Relaxed structures from a DFT study of an O vacancy near the interface of amorphous HfO2 on amorphous SiO2 (model 2)

They can include metastable forms and reference structures, such as a clean host or a free molecule. Learned potentials proposed many of the starting structures, and made any amorphous part.

A reaction's end (H2Hf40O149Si35, charge +2), relaxed in r2SCAN:
226
Lattice="11 0 0 0 11 0 0 0 24.807" pbc="T T T"
O 3.135 1.666 0.013
Hf 7.716 1.767 0.281
O 4.955 9.404 0.439
O 2.421 9.89 0.444
O 7.249 8.072 0.477
Hf 1.411 0.737 0.66
O 0.752 7.648 0.708
O 8.718 3.333 1.032
Hf 6.674 4.524 1.074
O 5.354 6.176 1.166
Hf 8.658 9.288 1.24
O 4.577 3.835 1.422
Hf 10.533 4.198 1.449
Hf 4.532 1.857 1.611
O 0.293 2.215 1.647
Hf 3.394 5.539 1.592
O 8.253 0.218 1.696
Hf 5.414 8.06 1.816
O 3.382 7.75 1.95
O 6.545 2.216 2.018
O 1.563 4.494 2.141
Hf 1.563 8.699 2.125
O 0.667 10.666 2.236
O 9.92 8.541 2.481
O 2.754 1.268 2.597
O 7.401 5.219 2.71
O 5.111 0.297 2.892
O 6.819 9.239 2.861
O 10.265 5.499 2.976
Hf 7.077 0.397 3.319
Hf 0.681 1.382 3.526
O 3.275 5.65 3.64
O 1.173 7.272 3.625
O 5.421 7.206 3.926
Hf 1.263 5.176 3.988
Hf 10.118 7.32 3.99
O 2.307 9.655 4.148
Hf 3.633 0.204 4.291
O 0.024 3.194 4.394
Hf 7.234 5.53 4.584
O 7.572 1.795 4.701
O 10.226 0.759 4.816
O 8.257 7.32 4.793
O 7.894 10.168 4.919
O 5.535 4.442 5.031
Hf 6.488 8.624 4.993
O 2.002 1.315 5.057
O 4.484 1.916 5.056
Hf 4.28 6.022 5.337
O 10.708 8.898 5.264
O 4.971 10.002 5.275
O 8.153 4.078 5.481
O 10.944 5.965 5.477
O 2.426 4.555 5.635
Hf 9.475 2.584 5.677
Hf 1.644 8.97 5.903
Hf 6.204 2.682 5.952
Hf 9.459 10.361 6.134
Hf 2.922 2.753 6.179
O 6.298 6.691 6.163
O 3.051 7.49 6.186
O 2.822 10.377 6.883
O 6.398 8.972 7.048
O 6.044 0.928 7.067
O 8.894 1.076 7.136
O 4.53 3.132 7.276
O 10.078 3.756 7.305
Hf 0.052 5.572 7.348
O 0.32 10.142 7.465
Hf 4.897 10.268 7.498
O 4.387 5.685 7.583
O 8.982 8.877 7.574
O 0.983 7.531 7.708
O 1.834 2.198 7.765
O 7.143 3.299 7.788
Hf 7.479 7.378 7.768
O 9.337 6.331 8.068
Hf 2.993 6.875 8.196
O 1.81 5.04 8.255
Hf 1.733 0.197 8.607
Hf 7.292 1.264 8.735
Hf 5.313 4.172 8.788
O 3.956 8.572 8.788
Hf 10.569 8.631 8.781
Hf 8.712 4.303 8.926
O 6.966 5.549 8.895
O 3.62 0.547 9.092
O 6.048 10.621 9.153
Hf 1.46 3.369 9.404
O 7.104 8.094 9.533
O 5.838 2.406 9.736
O 8.82 2.441 9.683
O 10.74 4.565 9.656
O 0.527 1.528 9.752
O 1.658 9.549 9.95
O 3.419 3.471 10.005
O 10.215 9.994 10.247
O 8.045 0.139 10.374
O 4.99 5.436 10.44
O 2.644 6.756 10.398
O 10.853 7.391 10.417
H 1.668 6.841 10.487
Hf 9.839 0.992 10.847
Hf 4.411 1.391 10.816
O 8.604 5.414 10.845
Hf 3.474 8.813 10.81
Hf 6.552 9.636 10.816
Hf 6.725 6.502 10.933
H 1.5 4.46 11.268
O 5.248 7.989 11.259
O 4.556 10.382 11.265
Hf 10.463 5.398 11.475
Hf 3.516 4.837 11.648
O 2.68 1.732 11.824
O 7.866 8.054 11.832
Hf 0.215 9.011 11.797
O 9.999 3.33 11.965
O 5.988 1.238 12.097
O 0.397 0.355 12.228
O 2.153 8.985 12.595
O 8.648 1.312 12.722
O 4.787 3.796 12.733
O 6.389 5.851 12.774
O 0.299 7.028 12.755
Si 1.645 1.166 12.936
O 7.208 10.118 12.902
O 7.491 3.541 13.034
Si 7.106 0.753 13.081
Si 8.945 2.908 13.113
O 9.757 9.343 13.074
O 2.68 5.868 13.156
Si 8.25 8.827 13.184
Si 6.15 4.405 13.41
O 0.294 4.862 13.692
Si 1.259 6.212 13.815
O 2.441 0.174 13.942
O 1.144 2.389 13.871
Si 2.355 9.59 14.143
O 7.883 8.075 14.533
O 6.877 1.099 14.617
O 9.666 3.031 14.552
Si 0.227 3.48 14.598
O 3.701 8.931 14.69
O 6.073 4.407 15.017
O 1.093 9.272 15.119
O 1.331 6.766 15.329
O 8.321 5.711 15.644
O 5.915 9.895 15.702
Si 8.481 7.328 15.845
Si 6.057 0.483 15.866
O 10.009 7.781 15.946
O 4.572 1.128 15.967
Si 4.633 8.951 16.007
O 0.723 3.907 16.053
Si 0.588 8.034 16.07
Si 7.135 4.723 16.201
O 5.153 7.467 16.301
O 7.696 3.35 16.825
O 2.622 2.485 17.025
O 6.88 0.874 17.194
O 7.623 7.744 17.153
Si 4.059 1.857 17.337
O 3.803 9.498 17.273
Si 1.353 3.374 17.448
O 6.37 5.464 17.411
Si 6.178 7.05 17.492
O 0.888 8.26 17.639
Si 6.817 2.389 17.79
O 5.254 2.868 17.77
O 0.15 2.591 18.216
O 3.91 0.798 18.543
O 1.896 4.527 18.459
Si 3.59 10.235 18.703
O 5.576 7.463 18.894
Si 0.807 9.062 19.075
O 2.072 10.04 19.144
O 10.529 10.053 19.212
O 7.405 2.357 19.262
O 9.578 4.319 19.54
Si 10.571 3.025 19.676
O 4.544 9.647 19.852
Si 2.046 4.409 20.085
O 8.149 10.912 20.144
Si 5.21 8.243 20.244
Si 8.138 1.498 20.404
O 9.722 1.877 20.407
O 0.803 8.092 20.368
Si 9.467 10.007 20.435
O 3.498 3.852 20.521
O 7.831 6.215 20.507
O 9.04 8.467 20.476
O 0.871 3.393 20.58
Si 9.051 5.186 20.809
O 1.847 5.826 20.783
O 4.261 7.306 21.143
O 6.542 8.521 21.09
Si 7.896 7.67 21.239
O 10.284 6.073 21.295
Si 0.704 6.81 21.348
O 5.945 4.122 21.598
O 7.361 1.899 21.762
Si 4.365 3.95 21.88
O 10.066 10.396 21.888
O 8.547 4.21 22.001
Si 7.189 3.41 22.346
O 4.212 2.478 22.609
O 3.922 5.275 22.727
Si 4.308 6.874 22.704
O 8.236 7.547 22.825
O 0.933 7.104 22.917
O 3.883 10.745 23.198
O 5.789 6.956 23.326
Si 10.007 10.834 23.434
O 3.484 8.069 23.48
Si 4.241 1.261 23.65
O 0.411 0.522 23.844
O 8.839 0.903 23.772
O 6.886 3.277 23.942
Si 7.248 7.032 23.992
Si 3.687 9.479 24.26
Si 0.975 6.474 24.419
O 9.694 9.6 24.456
O 7.694 5.652 24.635
O 5.54 1.21 24.669
O 10.889 5.279 24.688
O 2.431 5.842 24.745

A reaction's end (H2Hf40O149Si35, charge +2), relaxed in r2SCAN:
226
Lattice="11 0 0 0 11 0 0 0 24.807" pbc="T T T"
Hf 7.755 1.797 0.257
O 4.988 9.434 0.446
O 7.269 8.083 0.471
O 2.457 9.932 0.458
Hf 1.437 0.769 0.651
O 0.793 7.694 0.685
O 8.75 3.361 1.022
Hf 6.694 4.535 1.089
O 5.381 6.201 1.193
Hf 8.677 9.304 1.232
O 4.598 3.86 1.427
Hf 10.557 4.233 1.464
Hf 4.566 1.881 1.59
O 0.322 2.249 1.642
Hf 3.425 5.569 1.623
O 8.284 0.244 1.67
Hf 5.442 8.089 1.827
O 6.578 2.255 1.989
O 3.414 7.786 1.96
Hf 1.587 8.731 2.123
O 1.592 4.522 2.156
O 0.705 10.706 2.241
O 9.974 8.594 2.462
O 2.793 1.292 2.578
O 7.404 5.222 2.731
O 5.159 0.331 2.881
O 6.864 9.273 2.86
O 10.281 5.535 2.986
Hf 7.125 0.428 3.302
Hf 0.712 1.422 3.517
O 1.202 7.293 3.58
O 3.307 5.683 3.671
O 5.44 7.272 3.948
Hf 1.287 5.212 3.997
Hf 10.162 7.379 3.981
O 2.335 9.693 4.194
Hf 3.659 0.241 4.26
O 0.084 3.245 4.405
Hf 7.268 5.587 4.599
O 7.601 1.861 4.66
O 8.283 7.382 4.722
O 10.242 0.822 4.785
O 7.923 10.228 4.93
O 2.035 1.336 5.043
O 4.497 1.973 5.014
Hf 6.536 8.67 5.004
O 5.571 4.523 5.095
O 10.75 8.938 5.279
O 4.99 10.044 5.277
Hf 4.29 6.114 5.375
O 8.223 4.146 5.471
O 10.981 6.043 5.474
Hf 9.518 2.647 5.679
O 2.427 4.601 5.66
Hf 6.208 2.696 5.888
Hf 1.679 9.043 5.973
Hf 9.51 10.441 6.139
Hf 2.918 2.793 6.175
O 6.377 6.789 6.179
O 3.076 7.57 6.233
O 6.065 0.97 7.027
O 2.848 10.462 6.976
O 8.937 1.168 7.103
O 6.4 9.032 7.089
O 4.526 3.163 7.265
O 10.137 3.856 7.33
Hf 0.11 5.677 7.342
O 0.329 10.17 7.482
Hf 4.902 10.292 7.457
O 4.401 5.756 7.567
O 8.959 8.997 7.567
O 1.759 2.26 7.716
O 7.175 3.336 7.739
Hf 7.518 7.488 7.828
O 1.041 7.592 7.779
O 9.458 6.538 8.097
O 1.828 5.094 8.269
Hf 3.025 6.906 8.342
Hf 5.471 4.268 8.633
Hf 1.735 0.224 8.709
Hf 7.226 1.365 8.739
O 7.09 5.648 8.722
Hf 10.525 8.618 8.769
O 3.994 8.664 8.832
Hf 8.776 4.326 8.911
O 5.914 10.778 9.142
O 3.47 0.882 9.279
Hf 1.427 3.399 9.338
O 5.774 2.539 9.745
O 8.803 2.484 9.664
O 7.238 8.181 9.699
O 0.5 1.567 9.763
O 10.748 4.632 9.755
O 1.68 9.546 10.003
O 8.043 0.157 10.25
O 5.166 5.451 10.241
O 10.235 10.025 10.216
O 3.112 3.649 10.376
O 2.916 6.751 10.45
O 10.632 7.445 10.484
Hf 9.828 0.977 10.798
O 8.466 5.336 10.765
Hf 6.374 9.856 10.804
Hf 3.431 8.745 10.874
Hf 4.346 1.551 10.995
Hf 6.758 6.576 10.951
H 1.547 5.687 11.057
O 4.406 10.435 11.23
H 1.362 5.033 11.425
O 5.359 8.093 11.367
Hf 10.267 5.604 11.51
Hf 3.833 5.088 11.7
Hf 0.225 9.019 11.789
O 6.144 0.915 11.933
O 2.632 1.584 11.99
O 9.971 3.418 11.958
O 0.32 0.308 12.239
O 8.103 7.393 12.293
O 4.779 3.378 12.532
O 5.752 5.638 12.644
O 2.126 8.994 12.644
O 8.677 1.306 12.696
O 0.358 7.039 12.796
O 7.357 9.921 12.797
O 7.46 3.584 12.892
Si 7.224 0.564 13.032
Si 1.534 1.093 13.036
Si 8.914 2.936 13.056
O 9.793 9.258 13.091
O 2.725 5.798 13.225
Si 6.002 4.16 13.302
Si 8.343 8.628 13.285
O 0.29 4.854 13.7
Si 1.289 6.171 13.844
O 0.985 2.332 13.915
O 2.24 0.12 14.125
Si 2.251 9.529 14.221
O 6.858 0.966 14.519
O 9.549 3.1 14.531
Si 0.133 3.485 14.61
O 3.628 8.881 14.706
O 7.948 8.255 14.78
O 5.972 4.215 14.908
O 0.995 9.134 15.177
O 1.365 6.666 15.383
O 8.121 5.698 15.534
O 5.855 9.848 15.682
Si 6.034 0.43 15.814
O 4.571 1.12 15.906
Si 8.436 7.253 15.954
Si 4.582 8.904 16.003
O 0.633 3.873 16.076
Si 7 4.645 16.1
O 10.008 7.502 16.104
Si 0.569 7.886 16.146
O 5.128 7.431 16.288
O 7.645 3.319 16.749
O 2.615 2.476 16.962
O 6.883 0.835 17.119
Si 4.042 1.826 17.285
O 6.194 5.349 17.305
O 7.574 7.577 17.287
O 3.745 9.449 17.258
Si 1.336 3.333 17.432
Si 6.082 6.934 17.504
Si 6.813 2.341 17.739
O 0.9 8.181 17.697
O 5.247 2.805 17.753
O 0.173 2.522 18.233
O 1.894 4.481 18.44
O 3.878 0.761 18.483
Si 3.572 10.201 18.682
O 5.437 7.3 18.902
Si 0.807 9.032 19.099
O 7.445 2.314 19.193
O 2.07 10.012 19.168
O 10.529 10.028 19.203
O 9.627 4.297 19.533
Si 10.598 2.986 19.685
O 4.574 9.61 19.787
Si 2.057 4.385 20.067
O 8.152 10.894 20.145
Si 5.171 8.184 20.219
Si 8.139 1.484 20.381
O 9.724 1.861 20.42
O 0.8 8.094 20.411
Si 9.474 9.992 20.434
O 3.519 3.861 20.507
O 7.864 6.183 20.47
O 9.048 8.453 20.478
O 0.9 3.357 20.583
O 1.841 5.812 20.738
Si 9.084 5.163 20.797
O 6.534 8.451 21.011
O 4.204 7.34 21.182
Si 7.9 7.635 21.207
O 10.297 6.056 21.318
Si 0.72 6.788 21.353
O 5.955 4.155 21.594
O 7.332 1.907 21.715
Si 4.375 3.967 21.872
O 10.088 10.395 21.876
O 8.566 4.187 21.981
Si 7.193 3.413 22.324
O 4.236 2.489 22.591
O 3.915 5.282 22.726
Si 4.29 6.887 22.733
O 8.216 7.534 22.799
O 0.986 7.075 22.913
O 3.908 10.756 23.195
O 5.779 6.966 23.338
Si 10.025 10.85 23.416
O 3.487 8.084 23.524
Si 4.266 1.276 23.637
O 8.867 0.937 23.733
O 0.431 0.524 23.841
O 6.908 3.284 23.921
Si 7.246 7.037 23.989
Si 3.715 9.504 24.275
Si 1.016 6.492 24.43
O 9.691 9.621 24.436
O 7.698 5.66 24.633
O 5.566 1.227 24.653
O 10.919 5.311 24.707
O 3.16 1.693 24.804
O 2.469 5.86 24.771

A reaction's end (H2Hf40O149Si35, charge +2), relaxed in r2SCAN:
226
Lattice="11 0 0 0 11 0 0 0 24.807" pbc="T T T"
O 3.124 1.664 0.01
Hf 7.702 1.764 0.286
O 4.949 9.401 0.439
O 2.413 9.882 0.441
O 7.239 8.066 0.466
Hf 1.404 0.724 0.656
O 0.736 7.642 0.706
O 8.703 3.331 1.039
Hf 6.668 4.526 1.068
O 5.339 6.168 1.147
Hf 8.644 9.275 1.242
O 4.572 3.829 1.432
Hf 10.525 4.185 1.451
Hf 4.521 1.849 1.612
O 0.281 2.201 1.637
Hf 3.385 5.53 1.605
O 8.238 0.207 1.69
Hf 5.402 8.047 1.812
O 3.372 7.742 1.949
O 6.533 2.203 2.023
O 1.558 4.477 2.142
Hf 1.551 8.684 2.131
O 0.656 10.65 2.231
O 9.888 8.52 2.493
O 2.74 1.252 2.588
O 7.394 5.244 2.694
O 5.095 0.277 2.882
O 6.813 9.22 2.853
O 10.253 5.478 2.979
Hf 7.061 0.373 3.312
Hf 0.669 1.372 3.516
O 1.149 7.251 3.609
O 3.261 5.652 3.652
O 5.408 7.189 3.913
Hf 1.256 5.161 3.988
Hf 10.096 7.295 3.999
O 2.292 9.623 4.152
Hf 3.61 0.177 4.279
O 0.012 3.182 4.386
Hf 7.192 5.516 4.573
O 7.566 1.774 4.684
O 10.202 0.747 4.779
O 8.244 7.288 4.855
O 7.875 10.147 4.913
O 1.986 1.295 5.05
O 4.466 1.887 5.044
O 5.506 4.416 5.025
Hf 6.456 8.609 4.987
O 10.703 8.868 5.265
O 4.947 9.982 5.265
Hf 4.25 6.005 5.373
O 8.124 4.062 5.455
O 10.953 5.958 5.476
Hf 9.451 2.57 5.649
O 2.418 4.524 5.634
Hf 6.184 2.647 5.927
Hf 1.645 8.927 5.919
O 6.241 6.661 6.146
Hf 9.458 10.347 6.106
Hf 2.912 2.722 6.183
O 3.035 7.45 6.224
O 2.794 10.349 6.881
O 6.037 0.892 7.045
O 6.346 8.927 7.041
O 8.905 1.066 7.112
O 4.53 3.112 7.26
O 10.047 3.768 7.272
Hf 0.08 5.558 7.345
O 8.917 8.901 7.526
O 0.307 10.076 7.476
Hf 4.862 10.238 7.499
O 4.39 5.67 7.664
Hf 7.475 7.348 7.712
O 1.834 2.161 7.773
O 7.152 3.247 7.766
O 0.984 7.499 7.756
O 9.411 6.421 8.073
O 1.826 4.988 8.233
Hf 2.975 6.83 8.315
Hf 1.701 0.127 8.636
Hf 7.288 1.222 8.704
Hf 5.391 4.138 8.744
Hf 10.472 8.537 8.734
O 7.041 5.526 8.786
O 3.941 8.579 8.795
Hf 8.746 4.258 8.899
O 3.607 0.508 9.054
O 6.041 10.592 9.139
Hf 1.483 3.335 9.398
O 7.151 8.059 9.498
O 10.773 4.544 9.604
O 0.521 1.512 9.743
O 5.824 2.338 9.699
O 8.819 2.415 9.673
O 3.434 3.522 10.01
O 1.706 9.539 10.034
O 10.249 9.994 10.17
O 8.044 0.107 10.353
O 2.922 6.667 10.447
O 10.729 7.405 10.441
O 5.243 5.258 10.486
Hf 9.838 0.949 10.819
Hf 4.425 1.283 10.777
O 8.654 5.393 10.775
Hf 3.503 8.679 10.824
Hf 6.574 9.588 10.788
Hf 6.845 6.486 10.915
H 1.508 4.512 11.287
O 5.33 7.926 11.263
O 4.596 10.304 11.258
Hf 10.527 5.45 11.391
Hf 3.569 4.941 11.484
Hf 0.265 9.005 11.72
O 2.697 1.694 11.762
O 7.947 8.082 11.793
O 9.999 3.412 11.962
O 5.945 1.276 12.132
O 0.405 0.352 12.197
O 2.172 8.95 12.626
O 8.64 1.352 12.668
O 6.595 5.945 12.81
O 0.358 7.023 12.752
Si 1.661 1.155 12.888
O 4.74 4.103 12.859
O 7.241 10.137 12.861
O 9.819 9.363 13.036
Si 7.109 0.771 13.055
Si 8.938 2.948 13.078
O 7.459 3.542 13.054
Si 8.308 8.862 13.148
Si 6.205 4.532 13.439
O 2.729 5.948 13.388
O 0.34 4.856 13.728
O 1.159 2.387 13.817
O 2.46 0.181 13.912
Si 1.158 6.248 13.917
H 3.398 5.95 14.09
Si 2.369 9.602 14.141
O 9.67 3.027 14.523
O 7.93 8.126 14.508
O 6.918 1.077 14.607
Si 0.236 3.443 14.584
O 3.708 8.932 14.711
O 6.141 4.542 15.051
O 1.131 9.311 15.161
O 1.261 6.794 15.417
O 8.401 5.793 15.705
O 5.924 9.902 15.733
Si 6.089 0.494 15.861
Si 8.492 7.422 15.857
O 4.601 1.139 15.96
O 0.737 3.85 16.045
O 9.999 7.932 16.008
Si 4.634 8.973 16.035
Si 0.58 8.125 16.137
Si 7.211 4.795 16.238
O 5.133 7.47 16.314
O 7.739 3.397 16.833
O 2.638 2.462 17.035
O 7.595 7.838 17.139
O 6.916 0.912 17.178
Si 4.094 1.869 17.331
O 3.802 9.513 17.301
Si 1.36 3.343 17.452
O 6.438 5.517 17.457
Si 6.184 7.095 17.506
O 5.279 2.902 17.738
O 0.913 8.31 17.696
Si 6.844 2.426 17.775
O 0.155 2.576 18.228
O 1.901 4.514 18.443
O 3.975 0.818 18.549
Si 3.604 10.269 18.728
O 5.566 7.51 18.896
Si 0.824 9.122 19.127
O 2.079 10.116 19.168
O 10.532 10.094 19.237
O 7.409 2.384 19.258
O 9.581 4.326 19.534
Si 10.572 3.031 19.682
O 4.534 9.669 19.889
Si 2.046 4.422 20.074
O 8.135 10.932 20.135
Si 5.204 8.263 20.264
Si 8.132 1.517 20.401
O 9.719 1.889 20.416
O 0.822 8.148 20.416
Si 9.449 10.025 20.439
O 3.495 3.865 20.517
O 7.828 6.228 20.492
O 9.027 8.483 20.457
O 0.87 3.411 20.581
O 1.839 5.854 20.738
Si 9.05 5.201 20.799
O 4.257 7.309 21.144
O 6.54 8.533 21.103
Si 7.895 7.678 21.234
O 10.281 6.103 21.267
Si 0.707 6.827 21.347
O 5.937 4.134 21.605
O 7.356 1.916 21.758
Si 4.357 3.954 21.881
O 10.036 10.399 21.897
O 8.542 4.229 21.994
Si 7.186 3.425 22.348
O 4.202 2.479 22.604
O 3.903 5.277 22.724
Si 4.302 6.873 22.705
O 8.238 7.543 22.817
O 0.938 7.079 22.92
O 3.877 10.744 23.197
O 5.788 6.949 23.313
Si 9.993 10.835 23.443
O 3.48 8.066 23.48
Si 4.231 1.262 23.648
O 0.403 0.516 23.838
O 8.829 0.909 23.777
O 6.882 3.279 23.941
Si 7.245 7.028 23.983
Si 3.682 9.478 24.261
Si 0.969 6.461 24.427
O 9.683 9.599 24.46
O 7.689 5.647 24.624
O 5.531 1.214 24.665
O 10.882 5.266 24.69
O 2.425 5.833 24.757

A reaction's end (H2Hf40O149Si35, charge +2), relaxed in r2SCAN:
226
Lattice="11 0 0 0 11 0 0 0 24.807" pbc="T T T"
Hf 7.733 1.78 0.259
O 4.974 9.424 0.448
O 2.438 9.895 0.428
O 7.252 8.085 0.47
Hf 1.442 0.745 0.655
O 0.762 7.649 0.697
O 8.742 3.337 1.02
Hf 6.703 4.523 1.099
O 5.389 6.181 1.186
Hf 8.666 9.305 1.21
O 4.6 3.838 1.411
Hf 10.557 4.2 1.42
Hf 4.561 1.86 1.588
O 0.313 2.219 1.646
Hf 3.426 5.546 1.579
O 8.271 0.233 1.68
Hf 5.434 8.071 1.824
O 3.401 7.761 1.926
O 6.571 2.235 2.001
O 1.593 4.492 2.121
Hf 1.587 8.702 2.107
O 0.69 10.668 2.231
O 9.916 8.553 2.454
O 2.786 1.259 2.56
O 7.414 5.187 2.756
O 5.153 0.305 2.877
O 10.287 5.494 2.943
O 6.843 9.252 2.863
Hf 7.114 0.408 3.315
Hf 0.687 1.381 3.519
O 3.302 5.687 3.616
O 1.176 7.277 3.6
O 5.42 7.235 3.926
Hf 10.118 7.324 3.949
Hf 1.295 5.183 3.955
O 2.336 9.63 4.128
Hf 3.654 0.182 4.25
O 0.07 3.192 4.43
Hf 7.263 5.519 4.628
O 7.603 1.832 4.695
O 10.229 0.767 4.808
O 8.272 7.32 4.801
O 7.893 10.189 4.929
O 2.036 1.278 5.011
O 4.512 1.897 5.032
Hf 6.49 8.634 4.996
O 5.567 4.437 5.076
O 10.71 8.889 5.245
Hf 4.279 6.028 5.345
O 4.963 9.998 5.28
O 10.947 5.964 5.423
O 8.241 4.114 5.547
O 2.494 4.53 5.557
Hf 9.515 2.582 5.712
Hf 1.658 8.942 5.88
Hf 6.206 2.64 5.953
Hf 2.941 2.731 6.13
Hf 9.476 10.362 6.137
O 6.292 6.704 6.158
O 3.022 7.451 6.183
O 2.795 10.338 6.888
O 6.051 0.908 7.076
O 8.918 1.092 7.135
O 6.371 8.974 7.061
O 4.514 3.11 7.273
Hf 0.042 5.644 7.288
O 10.163 3.762 7.414
O 0.288 10.122 7.458
Hf 4.857 10.243 7.516
O 1.766 2.12 7.641
O 4.385 5.685 7.631
O 8.96 8.883 7.562
O 0.96 7.53 7.745
O 7.153 3.284 7.806
Hf 7.467 7.391 7.769
O 1.777 5.008 8.087
O 9.364 6.362 8.108
Hf 2.956 6.836 8.282
Hf 1.684 0.134 8.618
Hf 5.38 4.184 8.733
Hf 7.247 1.271 8.767
O 7.013 5.557 8.804
O 3.927 8.589 8.781
Hf 10.52 8.606 8.8
Hf 8.742 4.31 8.932
O 3.564 0.556 9.065
Hf 1.392 3.334 9.19
O 5.987 10.643 9.188
O 7.084 8.102 9.538
O 0.515 1.52 9.733
O 5.744 2.389 9.719
O 8.811 2.455 9.698
O 10.881 4.614 9.838
O 1.621 9.492 9.962
O 3.184 3.593 10.052
O 10.208 10.038 10.219
O 8.012 0.142 10.38
O 2.845 6.653 10.356
O 5.183 5.277 10.465
O 10.629 7.448 10.489
Hf 9.817 0.981 10.844
Hf 4.371 1.28 10.809
O 8.554 5.411 10.798
Hf 3.416 8.648 10.813
Hf 6.497 9.624 10.837
Hf 6.744 6.512 10.946
O 5.249 7.939 11.286
O 4.494 10.294 11.254
Hf 10.347 5.536 11.511
Hf 3.558 4.976 11.572
O 7.878 8.069 11.843
Hf 0.182 9.023 11.801
O 2.689 1.637 11.864
H 1.885 3.426 11.892
O 9.935 3.432 12.005
O 5.954 1.203 12.081
H 1.546 4.069 12.116
O 0.377 0.343 12.225
O 2.116 8.956 12.617
O 8.624 1.339 12.709
O 4.743 3.942 12.777
O 6.474 5.899 12.813
O 0.202 7.07 12.832
O 7.181 10.125 12.907
Si 1.622 1.114 12.968
Si 7.087 0.763 13.072
Si 8.901 2.939 13.13
O 7.424 3.524 13.077
O 2.598 5.93 13.08
O 9.734 9.412 13.077
Si 8.244 8.854 13.194
Si 6.132 4.468 13.445
O 0.294 4.861 13.705
Si 1.218 6.238 13.829
O 1.097 2.357 13.871
O 2.404 0.14 13.991
Si 2.336 9.552 14.162
O 7.9 8.099 14.547
O 6.856 1.105 14.607
O 9.635 3.037 14.568
Si 0.2 3.469 14.603
O 3.688 8.901 14.706
O 6.052 4.47 15.053
O 1.082 9.249 15.15
O 1.331 6.748 15.356
O 8.32 5.727 15.662
O 5.901 9.895 15.694
Si 6.044 0.483 15.86
Si 8.481 7.343 15.86
O 4.559 1.126 15.966
O 10.012 7.773 15.98
Si 4.63 8.942 16.017
O 0.715 3.888 16.052
Si 0.589 8.016 16.102
Si 7.133 4.744 16.226
O 5.161 7.462 16.317
O 7.689 3.357 16.823
O 2.611 2.466 17.036
O 6.874 0.877 17.184
O 7.624 7.768 17.166
Si 4.056 1.855 17.339
O 3.811 9.491 17.289
Si 1.345 3.364 17.449
O 6.395 5.479 17.458
Si 6.187 7.065 17.515
O 0.9 8.242 17.667
Si 6.811 2.391 17.783
O 5.248 2.873 17.763
O 0.141 2.591 18.222
O 1.893 4.524 18.447
O 3.932 0.796 18.549
Si 3.591 10.239 18.713
O 5.584 7.493 18.908
Si 0.81 9.075 19.082
O 2.063 10.068 19.132
O 10.522 10.056 19.201
O 7.399 2.356 19.257
O 9.577 4.335 19.538
Si 10.568 3.038 19.68
O 4.521 9.649 19.883
Si 2.047 4.417 20.074
O 8.15 10.923 20.153
Si 5.21 8.254 20.266
Si 8.134 1.51 20.405
O 9.717 1.895 20.414
O 0.814 8.121 20.386
Si 9.472 10.021 20.435
O 3.498 3.857 20.509
O 7.836 6.235 20.507
O 9.041 8.484 20.495
O 0.87 3.408 20.579
Si 9.057 5.207 20.807
O 1.852 5.843 20.756
O 6.541 8.536 21.116
O 4.277 7.293 21.155
O 10.293 6.091 21.291
Si 0.717 6.822 21.342
Si 7.898 7.683 21.252
O 5.949 4.137 21.587
O 7.36 1.918 21.764
Si 4.37 3.949 21.865
O 10.096 10.421 21.874
O 8.55 4.232 22
Si 7.192 3.431 22.342
O 4.232 2.469 22.582
O 3.917 5.262 22.723
Si 4.324 6.857 22.713
O 8.244 7.541 22.834
O 0.962 7.11 22.908
O 3.913 10.739 23.186
O 5.808 6.905 23.337
Si 10.035 10.853 23.42
O 3.522 8.065 23.489
Si 4.267 1.258 23.629
O 0.436 0.539 23.84
O 8.864 0.921 23.756
O 6.896 3.303 23.94
Si 7.265 7.019 24.006
Si 3.715 9.482 24.258
Si 1 6.479 24.408
O 9.713 9.614 24.433
O 5.569 1.215 24.646
O 10.921 5.275 24.659
O 7.739 5.663 24.679
O 2.458 5.856 24.737
O 3.162 1.668 24.798
